Computed values

a bilayer of GaSe-type GaInS2 (S-Ga-In-S from the bottom) on SnSe2 in AbC CbbC stacking (sites lettered from the bottom, anions in capitals, strained to a common lattice) was studied in rev-vdW-DF2 (remark: not checked against measurements), where its electrostatic potential difference (vacuum above minus vacuum below) equals -194.6 mV.
Within optB86b-vdW, a bilayer of GaSe-type GaInS2 (S-Ga-In-S from the bottom) on PtSe2 in AbC BccB stacking (stacking notation starts at the bottom, capitals mark anions, common in-plane lattice imposed on the layers) (remark: not checked against measurements) is found to have an electrostatic potential difference (vacuum above minus vacuum below) of -324.8 mV, a rigid-layer shear (C) mode frequency of 13.3 cm^-1 and a rigid-layer breathing mode frequency of 27.1 cm^-1.